First-principles data

monoclinic Co$_{2}$ClF$_{3}$ in C2/m | r2SCAN+U+rVV10 | formation energy -1.97 eV per atom
orthorhombic MoSnBaO$_{6}$ in Pna2$_{1}$ | r2SCAN | theoretical density 5.93 g/cm^3 | energy above the convex hull of competing phases 153 meV atom⁻¹ | cohesive energy of the solid 5.42 eV per atom
ZrTi2Ni3As in Pmm2 | r2SCAN | average volume per atom 14.1 Å³/atom
Mg14AlCr3O6(CO3)14 in R3 | r2SCAN | theoretical density 3.23 g/cm^3 | energy above the convex hull of competing phases 37 meV atom⁻¹ | cohesive energy of the solid 5.74 eV per atom
AgAlTi2O6 in Pnma | r2SCAN | theoretical density 5.10 g/cm^3 | energy above the convex hull of competing phases 108 meV atom⁻¹ | cohesive energy of the solid 6.05 eV per atom
cubic Rh$_{2}$CoTe$_{4}$ in Fd-3m | r2SCAN | net magnetization 0.00 μB per atom
triclinic Hf$_{2}$ON$_{2}$ in P1 | HSE06 | average volume per atom 12.7 Å³/atom
monoclinic VFeS$_{2}$Cl$_{2}$ in Cc | r2SCAN+D4 | net magnetization 0.00 μB per atom
monoclinic Ba$_{6}$Si$_{2}$OS in C2/m | r2SCAN+rVV10 | formation energy -1.21 eV per atom
ScAs3Se6 in P21/m | r2SCAN+rVV10 | theoretical density 4.98 g/cm^3 | energy above the convex hull of competing phases 27 meV atom⁻¹ | cohesive energy of the solid 3.53 eV per atom
Y2Mn3Ga in R-3m | r2SCAN | theoretical density 5.72 g/cm^3 | energy above the convex hull of competing phases 57 meV atom⁻¹ | cohesive energy of the solid 3.73 eV per atom | DOS at the Fermi level 0.74 per eV per atom
Ba2SnO3 in P21/c | r2SCAN+rVV10 | theoretical density 6.01 g/cm^3 | energy above the convex hull of competing phases 5 meV atom⁻¹ | cohesive energy of the solid 5.27 eV per atom